| compound | symmetry | case | functional | remark | Te 3d core-level shift (CLS) referenced to the ideal bulk crystal [eV] | initial-state Te 3d binding-energy shift with respect to the pristine crystal [eV] | final-state term of the Te 3d CLS (referenced to the defect-free bulk) [eV] |
|---|---|---|---|---|---|---|---|
| zinc-blende CdTe | F-43m | Hf on Cd's site, charge +2, atom: Te with 1 Hf at 2.75 Å and 3 Cd at 2.98 to 2.99 Å, 2.8 Å from the defect | r²SCAN ΔSCF | such values missed their lab check, which had only other elements | 0.82 | 0.75 | 0.07 |